Computed values

r²SCAN+rVV10 predicts that triclinic CaSn2F6 (P-1, no. 2) has a hole density of states mass of 3.8 m_e, an effective density of valence states at 300 K of 1.8e+20 per cm³ and a distance to the next valence band of 0.55 eV. HSE06 gives monoclinic LiBe2PH2 (P21/m, no. 11) a calculated least direct gap of 4.22 eV and a calculated band gap with spin-orbit coupling of 3.80 eV. r2SCAN predicts that the 119Sn Mössbauer spectrum of orthorhombic Mg5Rh6Sn (Cmmm, no. 65) has an isomer shift against CaSnO3 or SnO2 (Sn) of 1.29 mm/s, a quadrupole splitting (Sn) of 0.04 mm/s, a field gradient Vzz (Sn) of -0.47 ×10²¹ V/m² and a field gradient's asymmetry (Sn) of 0.59. r2SCAN predicts that CrPd6Te (P4/mmm) has a formation energy of -0.17 eV per atom. r²SCAN+U predicts that monoclinic VAsO2Br (P21/m, no. 11) has a mean Bader charge (V) of 1.47 e, a mean Bader charge (As) of 1.77 e, a mean Bader charge (O) of -1.28 e and a mean Bader charge (Br) of -0.69 e. r²SCAN+rVV10 predicts that rhombohedral La3BiTe3 (R-3, no. 148) has a hole mass (in the ab plane) of 0.65 m_e and a hole mass (along c) of 3.1 m_e. r²SCAN shifted to the HSE06 gap predicts that trigonal SnP3O9 (P312, no. 149) has a refractive index at 589 nm (across c) of 1.56 and a refractive index at 589 nm (along c) of 1.62. r2SCAN gives tetragonal La2Au4Zn3Ga (P-4m2, no. 115) a unscreened plasma energy of free electrons of 4.18 eV, a least unscreened plasma energy over polarisations of 3.23 eV, a lowest plasmon of 11.54 eV, a plasmonic quality −ε1/ε2 at 633 nm of 0.70, a sunlight absorbed by an opaque piece of 32 % and a daylight through a 10 nm film of 29 %.